DFT results

[hybrid DFT (HSE06)] monoclinic HfO2 (space group P21/c), Ba on Hf's site next to S on O's site, charge -1, spin 1/2, on the O site with 3 Hf at a mean 2.08 Å, about C1 symmetry (remark: this charge is never the stable one): sum of Ba atomic spin populations = 0.03 electrons, sum of Hf atomic spin populations = 0.00 electrons, sum of O atomic spin populations = 0.41 electrons, sum of S atomic spin populations = 0.57 electrons